- BCaSi (#187): DFT (r2SCAN) real part of the dielectric function at 633 nm 2.5, imaginary part of the dielectric function at 633 nm 4.5
- SrInAl (Pnma): DFT (r2SCAN) real part of the dielectric function at 633 nm 8.7, imaginary part of the dielectric function at 633 nm 30
- Ca4IrPd (C2/c): DFT (r2SCAN) real part of the dielectric function at 633 nm -3.3, imaginary part of the dielectric function at 633 nm 12
- InLa8Mg2 (#12): DFT (r2SCAN) real part of the dielectric function at 633 nm -12, imaginary part of the dielectric function at 633 nm 24
- NbTaTiZr (#216): DFT (r2SCAN) real part of the dielectric function at 633 nm -3.5, imaginary part of the dielectric function at 633 nm 13
- LaP3Sc2 (#164): DFT (r2SCAN) real part of the dielectric function at 633 nm 9.1, imaginary part of the dielectric function at 633 nm 11
- Ag2Sr2Zn3 (#12): DFT (r2SCAN) real part of the dielectric function at 633 nm -11, imaginary part of the dielectric function at 633 nm 9.5
- Au5Cu2Zn (#139): DFT (r2SCAN) real part of the dielectric function at 633 nm -11, imaginary part of the dielectric function at 633 nm 5.6
- Ti6C2O3N (C2/m): DFT (r2SCAN) real part of the dielectric function at 633 nm -3.8, imaginary part of the dielectric function at 633 nm 14
- AgBiBr6Tl (#163): r²SCAN+rVV10 real part of the dielectric function at 633 nm 4.8, imaginary part of the dielectric function at 633 nm 0.97
- Pd3S4Y (#223): DFT (r2SCAN) real part of the dielectric function at 633 nm 12, imaginary part of the dielectric function at 633 nm 14
- Mg4RhSn2 (Cmmm): DFT (r2SCAN) real part of the dielectric function at 633 nm -0.95, imaginary part of the dielectric function at 633 nm 18